Simulation summary

AgP₂S₆Sc (P-31c) | GW (G₀W₀@r²SCAN) | calculated lowest direct bandgap 3.34 eV | QP weight at the VBM 0.76 | quasi-particle pole strength at the conduction band bottom 0.75 | calculated electronic band gap Eg with SOC included 3.30 eV | calculated minimum direct band gap with spin-orbit coupling 3.34 eV